r²SCAN+rVV10 run on Ba2HfSe2S2 (I4/mmm) finished: bulk over shear modulus = 1.88, longitudinal sound speed = 4.27 km/s, transverse sound speed = 2.38 km/s, mean sound speed = 2.65 km/s, Debye temperature = 259 K, minimum lattice thermal conductivity = 0.54 W/(m K)
DFT (r2SCAN) run on MgCr3Pd12 (P4/mmm) (remark: metallic, and in good metals electrons carry most of the heat) finished: bulk over shear modulus = 2.96, longitudinal sound speed = 4.79 km/s, transverse sound speed = 2.31 km/s, mean sound speed = 2.60 km/s, Debye temperature = 315 K, minimum lattice thermal conductivity = 0.87 W/(m K)
DFT (r2SCAN) run on monoclinic NiFeP4 (P2/m, monoclinic) (remark: metallic, and in good metals electrons carry most of the heat) finished: bulk over shear modulus = 1.31, longitudinal sound speed = 8.09 km/s, transverse sound speed = 4.98 km/s, mean sound speed = 5.49 km/s, Debye temperature = 691 K, minimum lattice thermal conductivity = 1.8 W/(m K)
r²SCAN+U run on trigonal Mo2FeRbO8 (P-3, trigonal) finished: bulk over shear modulus = 0.81, longitudinal sound speed = 3.25 km/s, transverse sound speed = 2.22 km/s, mean sound speed = 2.41 km/s, Debye temperature = 279 K, minimum lattice thermal conductivity = 0.64 W/(m K)